Q: What does transition-state theory with Eckart tunneling on PBE0-D3(BJ)//ωB97X-D3(BJ) give for the gas-phase protolysis Co(Me-amd)2 + N2H4 → Co(Me-amd)(NH2NH) + HMe-amd (HMe-amd: N,N'-dimethylacetamidine, Me-amd: N,N'-dimethylacetamidinate) (remark: the same calculation in ωB97M-V missed its lab check on rates; in ωB97M-V at 300 °C it's limited by the products' separation, so only an upper bound; a ground state's spin is unsure; overstated, as the saddle lies below the reactants)?
A: The log10 of the bimolecular rate constant in cm³/(molecule·s) at 100 °C (high-pressure limit) is -18.3, the log10 of the bimolecular rate constant in cm³/(molecule·s) at 200 °C (high-pressure limit) is -15.9, the log10 of the bimolecular rate constant in cm³/(molecule·s) at 300 °C (high-pressure limit) is -14.3 and the log10 of the bimolecular rate constant in cm³/(molecule·s) at 400 °C (high-pressure limit) is -13.1.

Q: What does transition-state theory with Eckart tunneling on PW6B95-D3(BJ)//ωB97X-D3(BJ) give for the gas-phase reaction Al(CH3)3 + SiCl(OSiH3)3 → Al(CH3)2Cl + Si(CH3)(OSiH3)3 (second reactant: a molecular model of a chloride; surface modeled: silica) (remark: not checked against measurements)?
A: The log10 of the bimolecular rate constant in cm³/(molecule·s) at 100 °C (high-pressure limit) is -25.9, the log10 of the bimolecular rate constant in cm³/(molecule·s) at 200 °C (high-pressure limit) is -23.8, the log10 of the bimolecular rate constant in cm³/(molecule·s) at 300 °C (high-pressure limit) is -22.4 and the log10 of the bimolecular rate constant in cm³/(molecule·s) at 400 °C (high-pressure limit) is -21.4.

Q: What does transition-state theory with Eckart tunneling on r2SCAN-D4//ωB97X-D3(BJ) give for the homogeneous gas-phase protolytic reaction between SiH(CH₃)₃ and CH₃SH producing Si(CH₃)₃(SCH₃) and H₂ (remark: the same calculation in ωB97M-V missed its lab check on rates)?
A: The log10 of the bimolecular rate constant in cm³/(molecule·s) at 100 °C (high-pressure limit) is -36.8, the log10 of the bimolecular rate constant in cm³/(molecule·s) at 200 °C (high-pressure limit) is -32.0, the log10 of the bimolecular rate constant in cm³/(molecule·s) at 300 °C (high-pressure limit) is -28.9 and the log10 of the bimolecular rate constant in cm³/(molecule·s) at 400 °C (high-pressure limit) is -26.6.

Q: What does transition-state theory with Eckart tunneling on r2SCAN-D4//ωB97X-D3(BJ) give for the gas-phase addition MoO2Cl2 + SiCl(CH3)3 → MoO(Si(CH3)3(O))Cl3 (remark: not checked against measurements; may be far slower at low pressure)?
A: The log10 of the bimolecular rate constant in cm³/(molecule·s) at 100 °C (high-pressure limit) is -27.1, the log10 of the bimolecular rate constant in cm³/(molecule·s) at 200 °C (high-pressure limit) is -24.7, the log10 of the bimolecular rate constant in cm³/(molecule·s) at 300 °C (high-pressure limit) is -23.1 and the log10 of the bimolecular rate constant in cm³/(molecule·s) at 400 °C (high-pressure limit) is -21.9.

Task: estimate the transition-state theory with Eckart tunneling on r2SCAN-D4//ωB97X-D3(BJ) result for the bimolecular oxidative-addition reaction between RuH₂(PF₃)₃(g) and CH₃CH₂I(g) producing RuH₂(C₂H₅)I(PF₃)₃(g) (remark: the same calculation in ωB97M-V missed its lab check on rates; may be far slower at low pressure; backside and radical paths weren't searched).
Answer: log10 of the bimolecular rate constant in cm³/(molecule·s) at 100 °C (high-pressure limit) -24.3, log10 of the bimolecular rate constant in cm³/(molecule·s) at 200 °C (high-pressure limit) -22.6, log10 of the bimolecular rate constant in cm³/(molecule·s) at 300 °C (high-pressure limit) -21.5 and log10 of the bimolecular rate constant in cm³/(molecule·s) at 400 °C (high-pressure limit) -20.6

Q: What does transition-state theory with Eckart tunneling on PW6B95-D3(BJ)//ωB97X-D3(BJ) give for the homogeneous gas-phase protolytic reaction between Hf(OH)₂I₂ and H₂O producing Hf(OH)₃I and HI (remark: the same calculation in ωB97M-V missed its lab check on rates)?
A: The log10 of the bimolecular rate constant in cm³/(molecule·s) at 100 °C (high-pressure limit) is -17.1, the log10 of the bimolecular rate constant in cm³/(molecule·s) at 200 °C (high-pressure limit) is -16.2, the log10 of the bimolecular rate constant in cm³/(molecule·s) at 300 °C (high-pressure limit) is -15.7 and the log10 of the bimolecular rate constant in cm³/(molecule·s) at 400 °C (high-pressure limit) is -15.2.

Task: estimate the transition-state theory with Eckart tunneling on PW6B95-D3(BJ)//ωB97X-D3(BJ) result for the gas-phase protolysis SiH(N(CH3)2)3 + N2H4 → Si(N(CH3)2)3(NHNH2) + H2 (remark: the same calculation in ωB97M-V missed its lab check on rates).
Answer: log10 of the bimolecular rate constant in cm³/(molecule·s) at 100 °C (high-pressure limit) -35.5, log10 of the bimolecular rate constant in cm³/(molecule·s) at 200 °C (high-pressure limit) -31.3, log10 of the bimolecular rate constant in cm³/(molecule·s) at 300 °C (high-pressure limit) -28.5 and log10 of the bimolecular rate constant in cm³/(molecule·s) at 400 °C (high-pressure limit) -26.5

Task: estimate the transition-state theory with Eckart tunneling on PBE0-D3(BJ)//ωB97X-D3(BJ) result for the homogeneous gas-phase protolytic reaction between W(NH₂)₃Cl₂ and NH₃ producing W(NH₂)₄Cl and HCl (remark: the same calculation in ωB97M-V missed its lab check on rates; strong spin-orbit coupling is left out).
Answer: log10 of the bimolecular rate constant in cm³/(molecule·s) at 100 °C (high-pressure limit) -17.3, log10 of the bimolecular rate constant in cm³/(molecule·s) at 200 °C (high-pressure limit) -15.9, log10 of the bimolecular rate constant in cm³/(molecule·s) at 300 °C (high-pressure limit) -15.4 and log10 of the bimolecular rate constant in cm³/(molecule·s) at 400 °C (high-pressure limit) -15.0

Q: What does transition-state theory with Eckart tunneling on r2SCAN-D4//ωB97X-D3(BJ) give for the homogeneous gas-phase protolytic reaction between TiF₄ and CH₃CH₂OH producing Ti(CH₃CH₂O)F₃ and HF (remark: the same calculation in ωB97M-V missed its lab check on rates)?
A: The log10 of the bimolecular rate constant in cm³/(molecule·s) at 100 °C (high-pressure limit) is -15.1, the log10 of the bimolecular rate constant in cm³/(molecule·s) at 200 °C (high-pressure limit) is -14.9, the log10 of the bimolecular rate constant in cm³/(molecule·s) at 300 °C (high-pressure limit) is -14.8 and the log10 of the bimolecular rate constant in cm³/(molecule·s) at 400 °C (high-pressure limit) is -14.7.

Q: What does transition-state theory with Eckart tunneling on ωB97M-V//ωB97X-D3(BJ) give for CrO₂Cl₂ + SiH₃N(CH₃)₂ → CrO₂(N(CH₃)₂)Cl + SiH₃Cl (ligand exchange, gas phase) (remark: not checked against measurements)?
A: The log10 of the bimolecular rate constant in cm³/(molecule·s) at 100 °C (high-pressure limit) is -20.7, the log10 of the bimolecular rate constant in cm³/(molecule·s) at 200 °C (high-pressure limit) is -19.7, the log10 of the bimolecular rate constant in cm³/(molecule·s) at 300 °C (high-pressure limit) is -19.1 and the log10 of the bimolecular rate constant in cm³/(molecule·s) at 400 °C (high-pressure limit) is -18.6.

Task: estimate the transition-state theory with Eckart tunneling on r2SCAN-D4//ωB97X-D3(BJ) result for the gas-phase proton-transfer ligand exchange between MoO₂I₂ and (CH₃)₂NNH₂ forming MoO₂(CH₃N(CH₃)NH)I + HI (remark: the same calculation in ωB97M-V missed its lab check on rates).
Answer: log10 of the bimolecular rate constant in cm³/(molecule·s) at 100 °C (high-pressure limit) -16.5, log10 of the bimolecular rate constant in cm³/(molecule·s) at 200 °C (high-pressure limit) -16.4, log10 of the bimolecular rate constant in cm³/(molecule·s) at 300 °C (high-pressure limit) -16.4 and log10 of the bimolecular rate constant in cm³/(molecule·s) at 400 °C (high-pressure limit) -16.3

Task: estimate the transition-state theory with Eckart tunneling on PW6B95-D3(BJ)//ωB97X-D3(BJ) result for the gas-phase abstraction reaction of AlH(CH₃)₂ with CF₃ to give AlH(CH₂)(CH₃) and CHF₃.
Answer: log10 of the bimolecular rate constant in cm³/(molecule·s) at 100 °C (high-pressure limit) -17.8, log10 of the bimolecular rate constant in cm³/(molecule·s) at 200 °C (high-pressure limit) -17.1, log10 of the bimolecular rate constant in cm³/(molecule·s) at 300 °C (high-pressure limit) -16.6 and log10 of the bimolecular rate constant in cm³/(molecule·s) at 400 °C (high-pressure limit) -16.2

Q: What does transition-state theory with Eckart tunneling on CCSD(T)//ωB97X-D3(BJ) give for the gas-phase oxidative addition Ir(Me-amd)(CO) + H2 → IrH2(Me-amd)(CO) (Me-amd: N,N'-dimethylacetamidinate) (remark: the same calculation in ωB97M-V missed its lab check on rates; in ωB97M-V at 300 °C it's limited by collisions, so only an upper bound; a lower saddle may exist; overstated, as the saddle lies below the reactants; may be far slower at low pressure; its basis overbinds saddles with such heavy atoms, so the barrier is probably too low)?
A: The log10 of the bimolecular rate constant in cm³/(molecule·s) at 100 °C (high-pressure limit) is -8.8, the log10 of the bimolecular rate constant in cm³/(molecule·s) at 200 °C (high-pressure limit) is -8.8, the log10 of the bimolecular rate constant in cm³/(molecule·s) at 300 °C (high-pressure limit) is -8.7 and the log10 of the bimolecular rate constant in cm³/(molecule·s) at 400 °C (high-pressure limit) is -8.7.

Q: What does transition-state theory with Eckart tunneling on PBE0-D3(BJ)//ωB97X-D3(BJ) (ωB97X-V for some structures) give for the gas-phase ligand exchange Ru(acac)2(CO)2 + AlH3 → RuH(acac)(CO)2 + AlH2(acac) (acac: acetylacetonate) (remark: not checked against measurements; one step's saddle wasn't found in DFT; overstated, as the saddle lies below the reactants)?
A: The log10 of the bimolecular rate constant in cm³/(molecule·s) at 100 °C (high-pressure limit) is -9.4, the log10 of the bimolecular rate constant in cm³/(molecule·s) at 200 °C (high-pressure limit) is -9.6, the log10 of the bimolecular rate constant in cm³/(molecule·s) at 300 °C (high-pressure limit) is -10.1 and the log10 of the bimolecular rate constant in cm³/(molecule·s) at 400 °C (high-pressure limit) is -10.5.

Q: What does transition-state theory with Eckart tunneling on r2SCAN-D4//ωB97X-D3(BJ) give for the homogeneous gas-phase protolytic reaction between SiCl₄ and PH₃ producing PH₂SiCl₃ and HCl (remark: the same calculation in ωB97M-V missed its lab check on rates)?
A: The log10 of the bimolecular rate constant in cm³/(molecule·s) at 100 °C (high-pressure limit) is -34.5, the log10 of the bimolecular rate constant in cm³/(molecule·s) at 200 °C (high-pressure limit) is -29.9, the log10 of the bimolecular rate constant in cm³/(molecule·s) at 300 °C (high-pressure limit) is -26.9 and the log10 of the bimolecular rate constant in cm³/(molecule·s) at 400 °C (high-pressure limit) is -24.7.

Task: estimate the transition-state theory with Eckart tunneling on r2SCAN-D4//ωB97X-D3(BJ) result for the gas-phase silylation Ru(Me-amd)2(CO)2 + SiH2Cl2 → Ru(Me-amd)(SiHCl2)(CO)2 + HMe-amd (HMe-amd: N,N'-dimethylacetamidine, Me-amd: N,N'-dimethylacetamidinate) (remark: not checked against measurements; part of the path wasn't followed, so the barrier may be higher).
Answer: log10 of the bimolecular rate constant in cm³/(molecule·s) at 100 °C (high-pressure limit) -23.9, log10 of the bimolecular rate constant in cm³/(molecule·s) at 200 °C (high-pressure limit) -22.3, log10 of the bimolecular rate constant in cm³/(molecule·s) at 300 °C (high-pressure limit) -21.3 and log10 of the bimolecular rate constant in cm³/(molecule·s) at 400 °C (high-pressure limit) -20.5

Task: estimate the transition-state theory with Eckart tunneling on CCSD(T)//ωB97X-D3(BJ) result for the homogeneous gas-phase protolytic reaction between MoO₂Cl₂ and CH₃CH₂OH producing MoO₂(CH₃CH₂O)Cl and HCl (remark: the same calculation in ωB97M-V missed its lab check on rates; its basis overbinds saddles with such heavy atoms, so the barrier is probably too low).
Answer: log10 of the bimolecular rate constant in cm³/(molecule·s) at 100 °C (high-pressure limit) -18.0, log10 of the bimolecular rate constant in cm³/(molecule·s) at 200 °C (high-pressure limit) -17.3, log10 of the bimolecular rate constant in cm³/(molecule·s) at 300 °C (high-pressure limit) -16.9 and log10 of the bimolecular rate constant in cm³/(molecule·s) at 400 °C (high-pressure limit) -16.6

Q: What does transition-state theory with Eckart tunneling on r2SCAN-D4//ωB97X-D3(BJ) give for the gas-phase oxygen transfer Pt(acac)2 + N2O → PtO(acac)2 + N2 (acac: acetylacetonate) (remark: the same calculation in ωB97M-V missed its lab check on rates; a far lower saddle may exist)?
A: The log10 of the bimolecular rate constant in cm³/(molecule·s) at 100 °C (high-pressure limit) is -36.5, the log10 of the bimolecular rate constant in cm³/(molecule·s) at 200 °C (high-pressure limit) is -31.3, the log10 of the bimolecular rate constant in cm³/(molecule·s) at 300 °C (high-pressure limit) is -28.0 and the log10 of the bimolecular rate constant in cm³/(molecule·s) at 400 °C (high-pressure limit) is -25.6.

Q: What does transition-state theory with Eckart tunneling on PW6B95-D3(BJ)//ωB97X-D3(BJ) give for the homogeneous gas-phase protolytic reaction between SiBr₃NH₂ and NH₃ producing SiBr₂(NH₂)₂ and HBr (remark: the same calculation in ωB97M-V missed its lab check on rates)?
A: The log10 of the bimolecular rate constant in cm³/(molecule·s) at 100 °C (high-pressure limit) is -17.3, the log10 of the bimolecular rate constant in cm³/(molecule·s) at 200 °C (high-pressure limit) is -16.7, the log10 of the bimolecular rate constant in cm³/(molecule·s) at 300 °C (high-pressure limit) is -16.3 and the log10 of the bimolecular rate constant in cm³/(molecule·s) at 400 °C (high-pressure limit) is -15.9.

Task: estimate the transition-state theory with Eckart tunneling on r2SCAN-D4//ωB97X-D3(BJ) result for the homogeneous gas-phase protolytic reaction between SiF₃OH and H₂O producing SiF₂(OH)₂ and HF (remark: the same calculation in ωB97M-V missed its lab check on rates).
Answer: log10 of the bimolecular rate constant in cm³/(molecule·s) at 100 °C (high-pressure limit) -25.8, log10 of the bimolecular rate constant in cm³/(molecule·s) at 200 °C (high-pressure limit) -23.4, log10 of the bimolecular rate constant in cm³/(molecule·s) at 300 °C (high-pressure limit) -21.7 and log10 of the bimolecular rate constant in cm³/(molecule·s) at 400 °C (high-pressure limit) -20.5

Task: estimate the transition-state theory with Eckart tunneling on PBE0-D3(BJ)//ωB97X-D3(BJ) result for the gas-phase proton-transfer ligand exchange between MoO₂Cl₂ and CH₃C(O)OH forming MoO₂(CH₃C(O)O)Cl + HCl (remark: the same calculation in ωB97M-V missed its lab check on rates).
Answer: log10 of the bimolecular rate constant in cm³/(molecule·s) at 100 °C (high-pressure limit) -17.9, log10 of the bimolecular rate constant in cm³/(molecule·s) at 200 °C (high-pressure limit) -17.3, log10 of the bimolecular rate constant in cm³/(molecule·s) at 300 °C (high-pressure limit) -16.8 and log10 of the bimolecular rate constant in cm³/(molecule·s) at 400 °C (high-pressure limit) -16.5

Task: estimate the transition-state theory with Eckart tunneling on PW6B95-D3(BJ)//ωB97X-D3(BJ) result for the gas-phase oxidative addition of CH₄ to Ir(Me-amd)(CO)₂ to give IrH(Me-amd)(CH₃)(CO)₂ (Me-amd: N,N'-dimethylacetamidinate) (remark: the same calculation in ωB97M-V missed its lab check on rates; may be far slower at low pressure).
Answer: log10 of the bimolecular rate constant in cm³/(molecule·s) at 100 °C (high-pressure limit) -35.4, log10 of the bimolecular rate constant in cm³/(molecule·s) at 200 °C (high-pressure limit) -30.6, log10 of the bimolecular rate constant in cm³/(molecule·s) at 300 °C (high-pressure limit) -27.5 and log10 of the bimolecular rate constant in cm³/(molecule·s) at 400 °C (high-pressure limit) -25.2

Task: estimate the transition-state theory with Eckart tunneling on PW6B95-D3(BJ)//ωB97X-D3(BJ) result for the gas-phase abstraction reaction of O atoms with Si(OCH₃)₄ to give Si(OCH₂)(OCH₃)₃ and OH.
Answer: log10 of the bimolecular rate constant in cm³/(molecule·s) at 100 °C (high-pressure limit) -11.2, log10 of the bimolecular rate constant in cm³/(molecule·s) at 200 °C (high-pressure limit) -11.3, log10 of the bimolecular rate constant in cm³/(molecule·s) at 300 °C (high-pressure limit) -11.3 and log10 of the bimolecular rate constant in cm³/(molecule·s) at 400 °C (high-pressure limit) -11.3

Task: estimate the transition-state theory with Eckart tunneling on PW6B95-D3(BJ)//ωB97X-D3(BJ) result for the homogeneous gas-phase protolytic reaction between In(CH₃)(NH₂)₂ and NH₃ producing In(NH₂)₃ and CH₄ (remark: the same calculation in ωB97M-V missed its lab check on rates).
Answer: log10 of the bimolecular rate constant in cm³/(molecule·s) at 100 °C (high-pressure limit) -27.8, log10 of the bimolecular rate constant in cm³/(molecule·s) at 200 °C (high-pressure limit) -25.0, log10 of the bimolecular rate constant in cm³/(molecule·s) at 300 °C (high-pressure limit) -23.0 and log10 of the bimolecular rate constant in cm³/(molecule·s) at 400 °C (high-pressure limit) -21.6